Simulation summary

crystal; space group; case; functional; remark; result; experiment
Hf2PbSrO6; Pmma; ordered Pmma structure with 33% unlike-atom pairs; PBE0; -; computed Eg 5.38 eV; -
Al2RuB2; P4/mbm; -; SevenNet-0 (machine-learned potential); -; "elastic modulus C44 74.49 GPa; VRH Poisson's ratio 0.320; polycrystalline longitudinal sound velocity 7.728 km s⁻¹; isotropic aggregate VS 3.977 km s⁻¹; Debye temperature ΘD from the average sound velocity 609.4 K"; -
HgCd3S3Te; R3m; -; LAK; doubtful: it includes the strain energy of another functional's geometry; formation energy -0.64 eV/atom; -
NbAg2; P6/mmm; -; PBEsol; -; compression modulus 161 GPa; -
Zr2WNbS8; P3m1; -; r2SCAN+D3(BJ); -; "crystallographic density Dx 4.825 g/cc; mean NN distance 2.505 Å; lattice parameter a 3.399 Å; lattice parameter c 24.61 Å; average Nb-site bond length (6 nearest neighbors) 2.489 Å"; -
AgAuHf; I4mm; -; PBEsol; -; lowest optical-branch frequency at the BZ center (negative for an imaginary mode) 104.3 cm-1; -
Au2Mg2SrSi2; R-3m; -; optB88-vdW; doubtful: it includes the strain energy of another functional's geometry; formation energy -0.52 eV/atom; -
Fe2La3O7; I4/mmm; -; PBEsol+DMFT; -; "highest long-lived on-site d-electron moment in the paramagnetic (PM) phase 4.665 μ_B; largest instantaneous d-electron local moment 4.697 μ_B"; -
SnVSe2Te2; P2/m; -; rVV10; not the ground state; average V-site bond length (6 nearest neighbors) 2.610 Å; -
TiGeSe; P4/nmm; -; PBEsol; -; formation energy -0.87 eV/atom; -
CuO; P4/nmm; -; SevenNet-0 (machine-learned potential); doubtful: it includes the strain energy of another functional's geometry; formation energy -0.44 eV/atom; CuO (monoclinic, C2/c): formation enthalpy -155.2 kJ/mol (298 K)
YLaO3; P-6m2; under biaxial strain of -1.6% in the (0001) plane; PBEsol; -; mean atomic volume 19.7 Å³/atom; -
Ti4Sr3BaO12; Amm2; -; PBEsol; doubtful; hole conductivity effective mass (directional harmonic mean) 1.165 mₑ; -
C34H44; P-1; under 4.5 GPa pressure; HISS; -; computed minimum vertical band gap 1.969 eV; -
BiAu2Se; R-3m; -; HSE06; -; lowest optical-branch frequency at the BZ center (negative for an imaginary mode) -36.51 cm-1; -
KPtF3; Pm-3m; -; PET-MAD-S 1.6 (machine-learned potential); -; lowest optical-branch frequency at the BZ center (negative for an imaginary mode) 65.89 cm-1; -
Al5GaIr6; Cmmm; -; HSE06; -; density of states within about 0.4 eV of the Fermi energy 0.212 states/eV per atom; -
NiOF3; C2/m; -; HSE06; doubtful: the run may have ended in a false, metastable or unconverged electronic or spin state; computed Eg 0.17 eV; -
V2Nb5; I4/mmm; under biaxial strain of -3.6% in the (001) plane; vdW-DF-cx; doubtful: the average over energy may be far from the value at the Fermi level itself, and can even change the other way; density of states within about 0.2 eV of the Fermi energy 1.465 states/eV per atom; -
Ni2Co3; P4/mmm; -; BEEF-vdW; -; mean atomic volume 11.0 Å³/atom; -
Zn4Cd2S5Te; P3; using the Mg2Zn4S5Te cell parameters; PBEsol; -; CBM effective mass 0.15 mₑ; -
SnPbSeTe; P3m1; -; LDA; doubtful: it includes the strain energy of another functional's geometry; formation energy -0.15 eV/atom; -
Re4S2Te3Se3; Pm; -; rVV10; -; mean atomic volume 22.3 Å³/atom; -
ordered Pd4Te0.5Se0.5; C2; +2% biaxial strain in (001), no Poisson relaxation; HSE03; -; computed Eg 0.00 eV; -
WSCl4; P-1; -; HSE12s; -; "computed minimum vertical band gap 2.766 eV; median optical excitation energy 6.271 eV"; -
spinel Ga2CdO4; -; under 4 GPa pressure; HSE06; -; "lattice parameter a 8.572 Å; crystallographic density Dx 6.661 g/cc; mean NN distance 2.018 Å; average Ga-site bond length (6 nearest neighbors) 2.000 Å"; Ga2CdO4 (spinel, Fd-3m) at ambient pressure: a = 8.57 Å, density 6.62 g/cm³ (X-ray density)
ordered Sn2.5Si1.5Pb; Imm2; under biaxial strain of +1% in the (001) plane; rMS-RPBEl; -; density of states within about 0.2 eV of the Fermi energy 0.168 states/eV per atom; -
SiZrGe2O8; P-42m; -; r2SCAN; -; formation energy -2.43 eV/atom; -
C6H8O4; P1; under 3 GPa pressure; r2SCAN+D3(BJ); doubtful: the cell's symmetry or starting geometry may have kept it from a lower structure; CBM effective mass 2.33 mₑ; -
ordered Cd0.25Mg0.75S; Pmm2; -; HSE03; -; "optical absorption threshold at 10 per micron 4.404 eV; optical reflectance for 589 nm light 13.11 %; optical constant n at 589 nm 2.135; 589 nm extinction coefficient 0.000; optical constant n at 193 nm 2.771; 193 nm extinction coefficient 1.265"; -
Ni4BiSn2Sb; I4/mmm; -; PBEsol; -; lowest optical-branch frequency at the BZ center (negative for an imaginary mode) -91.06 cm-1; -
Cd2GeSe4; I-42m; -; rev-vdW-DF2; doubtful: it includes the strain energy of another functional's geometry; formation energy -0.41 eV/atom; -